Calculated properties

ordered LiSe$_{0.5}$S$_{0.5}$ (#186) by DFT-PBEsol → hole effective mass (harmonic mean over directions) 0.677 mₑ, highest Γ-point phonon frequency of the simulation cell 350.4 cm⁻¹, formation energy referenced to the P63/mmc phases of LiS and LiSe 14.04 meV atom⁻¹
ordered MoS$_{0.5}$Se$_{1.5}$ (#11), 2D sheet, 1-layer by vdW-DF → hole effective mass (harmonic mean over directions) 0.701 mₑ
aurous iodide (AuI) (#138) by r²SCAN+rVV10 → hole effective mass (harmonic mean over directions) 0.518 mₑ
InGa$_2$Al$_3$P$_6$ (#157) by DFT-r2SCAN → hole effective mass (harmonic mean over directions) 0.329 mₑ
CuAgAl$_2$Se$_4$ (#82) by PBE+D3(BJ) → hole effective mass (harmonic mean over directions) 0.455 mₑ, G$_{VRH}$ 16.55 GPa, Hill Young's modulus E$_H$ 45.72 GPa, highest Γ-point phonon frequency of the simulation cell 377.4 cm⁻¹, formation energy referenced to the I-42d phases of CuAlSe$_2$ and AgAlSe$_2$ 10.21 meV atom⁻¹
Sn2PtSSe5 (Cm), sheet, 2 layers by DFT-r2SCAN (remark: doubtful) → hole effective mass (harmonic mean over directions) 1.574 mₑ
ordered In$_{0.5}$Ga$_{0.5}$Se$_{0.5}$Te$_{0.5}$ (#160), 2D sheet, 3 monolayers by r²SCAN+D3(BJ) → hole effective mass (harmonic mean over directions) 2.022 mₑ
AsBrGa₂ (Pmn2₁, #31) by DFT-PBEsol → hole effective mass (harmonic mean over directions) 0.823 mₑ, G$_{VRH}$ 9.31 GPa, Hill Young's modulus E$_H$ 25.12 GPa, highest Γ-point phonon frequency of the simulation cell 287.5 cm⁻¹, ν (Hill average) 0.349, longitudinal sound velocity v$_l$ (polycrystalline) 3.031 km s⁻¹
Mg3ZnGe4O12 (C2) by DFT (LDA) → hole effective mass (harmonic mean over directions) 1.957 mₑ
WSSe (P3m1), sheet, 1 layer by PBE+SOC → hole effective mass (harmonic mean over directions) 0.364 mₑ
Hf$_2$ZrSnO$_8$ (#121) by DFT-PBE → hole effective mass (harmonic mean over directions) 1.587 mₑ, highest Γ-point phonon frequency of the simulation cell 689.3 cm⁻¹
In4AlPAs4 (Imm2) by vdW-DF (remark: doubtful: the gap is so narrow that the bands may be inverted) → hole effective mass (harmonic mean over directions) 0.332 mₑ
lead dibromide (PbBr$_2$) (#62) by rev-vdW-DF2 → hole effective mass (harmonic mean over directions) 1.099 mₑ
Al3InGa4As8 (P3m1) by DFT-PBE → hole effective mass (harmonic mean over directions) 0.095 mₑ, formation energy referenced to the P3m1 phases of InGaAs$_2$ and AlGaAs$_2$ 0.427 meV atom⁻¹
ZnCd2Ga2GeO8 (Cm) by PBE+D3(BJ) (remark: doubtful) → hole effective mass (harmonic mean over directions) 2.828 mₑ
Ge$_2$SnN$_4$ (#6) by PBE+D3(BJ) (remark: doubtful) → hole effective mass (harmonic mean over directions) 3.200 mₑ
BaSrZnTeO6 (F-43m) by PBEsol+U (remark: doubtful) → hole effective mass (harmonic mean over directions) 1.045 mₑ
selenium disulphide (SeS$_2$) (#5) by revPBE+D3(BJ) → hole effective mass (harmonic mean over directions) 0.388 mₑ, mixing energy relative to Se and S in the P3221 structure 25.37 meV atom⁻¹
Pb2HfTiO6 (I4/m) by DFT-PBEsol (remark: doubtful) → hole effective mass (harmonic mean over directions) 0.629 mₑ
Ba$_4$S$_3$O (#221) by DFT-PBE → hole effective mass (harmonic mean over directions) 1.255 mₑ
ordered W$_{0.75}$Mo$_{0.25}$STe$_{0.5}$Se$_{0.5}$ (#6) by rev-vdW-DF2 → hole effective mass (harmonic mean over directions) 1.051 mₑ, formation energy referenced to the Pm phases of W$_3$MoS$_4$Se$_4$ and W$_3$MoS$_4$Te$_4$ -0.794 meV atom⁻¹
ordered In$_{0.5}$Ga$_{0.5}$ScO$_3$ (#146) by DFT-PBEsol (remark: doubtful) → hole effective mass (harmonic mean over directions) 1.767 mₑ
sodium lithium carbonate (NaLiCO$_3$) (#12) by DFT-PBEsol (remark: doubtful) → hole effective mass (harmonic mean over directions) 2.415 mₑ
SnSSe (#8) by vdW-DF → hole effective mass (harmonic mean over directions) 0.744 mₑ
ordered K$_{0.5}$Rb$_{0.5}$Mg$_2$AsS (#21) by DFT-PBEsol (remark: doubtful) → hole effective mass (harmonic mean over directions) 1.546 mₑ
HfZrSiN4 (I212121) by DFT-PBEsol → hole effective mass (harmonic mean over directions) 0.988 mₑ
Y$_2$ScAlO$_6$ (#148) by DFT-PBEsol → hole effective mass (harmonic mean over directions) 0.974 mₑ, G$_{VRH}$ 79.37 GPa, Hill Young's modulus E$_H$ 203.5 GPa, C11 337.6 GPa, C12 139.5 GPa
Bi₂SSeTe (R3m, #160) by PBE+D3 (remark: doubtful: the gap is so narrow that the bands may be inverted) → hole effective mass (harmonic mean over directions) 0.179 mₑ
rhombohedral tungsten(IV) sulfide, 2D sheet, 1-layer by PBE+rVV10L (remark: doubtful) → hole effective mass (harmonic mean over directions) 0.402 mₑ
WMo$_2$S$_3$Se$_3$ (#8), 2D sheet, 2 monolayers by PBE+D3(BJ) → hole effective mass (harmonic mean over directions) 1.141 mₑ
Ba$_4$F$_4$I$_3$Cl (#107) by DFT-PBE (remark: doubtful) → hole effective mass (harmonic mean over directions) 1.323 mₑ
ScInGa2Al4O12 (Pm) by vdW-DF-cx (remark: doubtful) → hole effective mass (harmonic mean over directions) 3.123 mₑ